Sr2IrTaO6 (No. 87) | r²SCAN | formation energy from the elements: -2.68 eV atom⁻¹
(Se6)(NH3)2 (P-1) | r2SCAN+D4 | formation energy from the elements: -0.15 eV atom⁻¹
U2ReB6 (No. 55) | r²SCAN | formation energy from the elements: -0.60 eV atom⁻¹
Li2BeCl4 (No. 121) | GGA-PBE | formation energy from the elements: -1.71 eV atom⁻¹ [lab value: Li2BeCl4 (phase not stated): formation enthalpy = -1320 kJ/mol (298 K)]